* marcasite-type ruthenium diarsenide in Pnnm: r²SCAN highest phonon frequency ω_max 311 cm^-1, frequency of the highest longitudinal optical (LO) mode at the Γ point 311 cm^-1, DOS-weighted average phonon frequency ω_av 209 cm^-1, Debye temperature from the first moment of the phonon density of states 401 K, width of the widest forbidden frequency range between phonon bands 0 cm^-1, phonon zero-point energy E_ZP 38.9 meV atom⁻¹
* Sr2CoO2Cl2 in I4/mmm: r²SCAN+U highest phonon frequency ω_max 619 cm^-1, frequency of the highest longitudinal optical (LO) mode at the Γ point 559 cm^-1, DOS-weighted average phonon frequency ω_av 214 cm^-1, Debye temperature from the first moment of the phonon density of states 411 K, width of the widest forbidden frequency range between phonon bands 0 cm^-1, phonon zero-point energy E_ZP 39.9 meV atom⁻¹